r2SCAN+rVV10 predicts that monoclinic Na2CeAcSe4 (P2/m) has an electric field gradient (EFG) Vzz at actinium nuclei of 9.29 ×10²¹ V/m² and an EFG asymmetry parameter η at the Ac site of 0.42. r2SCAN gives trigonal RbSbSeO6 (P312) an electric field gradient (EFG) Vzz at rubidium nuclei of -7.63 ×10²¹ V/m², an EFG asymmetry parameter η at the Rb site of 0.00, a magnitude of the Rb quadrupole coupling constant of 24.6 MHz, a highest-frequency Rb NQR line of 12.3 MHz, an electric field gradient (EFG) Vzz at antimony nuclei of 6.28 ×10²¹ V/m² and an EFG asymmetry parameter η at the Sb site of 0.00. r2SCAN gives orthorhombic Ta2W (Cmcm) an electric field gradient (EFG) Vzz at tungsten nuclei of -1.41 ×10²¹ V/m² and an EFG asymmetry parameter η at the W site of 0.91. r2SCAN predicts that rhombohedral Y3Sc2 (R-3m) has an electric field gradient (EFG) Vzz at scandium nuclei of 0.59 ×10²¹ V/m², an EFG asymmetry parameter η at the Sc site of 0.00, a magnitude of the Sc quadrupole coupling constant of 3.15 MHz and a highest-frequency Sc NQR line of 0.675 MHz.